Simulation summary

When BaCuO2 (Cmcm) is calculated with r²SCAN, the largest site-resolved magnetic moment is 0.60 Bohr magnetons, the magnetisation μ_0M is 0.00 T and the min(E_non-FM) − E_FM is -2 meV per magnetic atom. We ran r²SCAN on CsKFe4O7 (P312) and found that its largest site-resolved magnetic moment is 3.86 Bohr magnetons, its magnetisation μ_0M is 0.00 T and its min(E_non-FM) − E_FM is -372 meV per magnetic atom.